{"formula": "B3CN2Rb2Sr", "sg": "No. 1", "xc": "r2SCAN+rVV10", "bulk modulus [GPa]": 37}
{"formula": "Ni2YZr (100) surface", "sg": "No. 11", "case": "spin-unpolarized", "xc": "r2SCAN", "surface energy [J/m²]": 1.28}
{"formula": "CuO48Ta16Zn7", "sg": "No. 12", "xc": "r2SCANh", "remark": "the magnetic order is undecided", "magnetic moment [μB per atom]": 0.01}
{"formula": "CsN8Sc4YZr2", "sg": "No. 166", "xc": "r2SCAN", "share of the positive part of the expansion at 300 K that modes with a negative Grüneisen parameter cancel, by r2SCAN [%]": 0.00}
{"formula": "wurtzite-derived BeCN2", "xc": "HSE06", "magnetic moment [μB per atom]": 0.00}
{"formula": "Ac2CuGa3", "sg": "P6/mmm", "case": "(0001) surface", "xc": "r2SCAN", "surface energy [J/m²]": 1.19}
{"formula": "BeGaPTe", "sg": "No. 160", "xc": "HSE06", "calculated band gap [eV]": 2.02}
{"formula": "Ba3Li2Lu2NaO9Y", "sg": "No. 20", "xc": "HSE06", "calculated band gap [eV]": 4.38}
{"formula": "Bi3O5Ti10", "sg": "No. 12", "xc": "r2SCAN", "largest atomic moment [μB]": 0.33, "magnetisation [T]": 0.00, "size of the spin polarisation at Fermi level [%]": 0.00, "lead of parallel spins over the best other order [meV per magnetic atom]": -5.2}
{"formula": "GePtTh", "sg": "No. 216", "xc": "HSE06", "calculated band gap [eV]": 0.87}
{"formula": "Ni2SbZr", "sg": "No. 194", "xc": "r2SCAN, at 300 K with vibrations", "volume at 300 K with vibrations by r2SCAN [Å³ per atom]": 15.99}
{"formula": "Be5Ge2Si3N10", "sg": "I-4", "xc": "HSE06", "bulk modulus in HSE06 [GPa]": 230, "shear modulus in HSE06 [GPa]": 174, "Young's modulus in HSE06 [GPa]": 417}
{"formula": "Mg2WO6", "sg": "C2/c", "xc": "r2SCAN+U", "remark": "the magnetic order is undecided", "largest atomic moment [μB]": 0.81, "magnetisation [T]": 0.00, "lead of parallel spins over the best other order [meV per magnetic atom]": 0.0}
{"formula": "CdPd5", "sg": "No. 65", "xc": "r2SCAN", "formation energy [eV per atom]": -0.20}
{"formula": "BiHf2", "sg": "No. 139", "xc": "r2SCAN", "remark": "the magnetic order is undecided", "magnetic moment [μB per atom]": 0.13}
{"formula": "AgAlBaTe4Zn (100) surface", "sg": "No. 82", "xc": "r2SCAN+rVV10", "surface energy [J/m²]": 0.38}
{"formula": "AlNb10O40ReSr8Tl4", "sg": "No. 83", "xc": "r2SCANh", "calculated band gap [eV]": 1.74}
{"formula": "Cs2F2O11Sr3Ti4 (100) surface", "sg": "No. 42", "xc": "r2SCAN+rVV10", "surface energy [J/m²]": 0.19}
{"formula": "Ba4Sm2Cu5SbO14", "sg": "P4/mbm", "xc": "r2SCAN", "remark": "4f moments left out", "largest atomic moment [μB]": 0.50, "magnetisation [T]": 0.00, "size of the spin polarisation at Fermi level [%]": 0.00, "lead of parallel spins over the best other order [meV per magnetic atom]": -62}
{"formula": "Hf5Ir2Cu3AlSn4", "sg": "P1", "case": "temperature: 300", "xc": "a constant relaxation time in r2SCAN with spin-orbit coupling", "Seebeck coefficient without doping at 300 K [μV/K]": -205}
{"formula": "AsCd3Cl3", "sg": "No. 62", "xc": "r2SCAN+rVV10", "magnetic moment [μB per atom]": 0.00}
{"formula": "Al3Cu (102) surface", "sg": "No. 123", "case": "slab: large", "xc": "r2SCAN", "adsorption energy of Cl by r2SCAN [eV]": -1.26}
{"formula": "Bi3CoNi2O8", "sg": "No. 26", "xc": "HSE06", "formation energy [eV per atom]": -1.18}
{"formula": "AlZn2", "sg": "No. 129", "xc": "r2SCAN", "volume [Å³ per atom]": 14.9}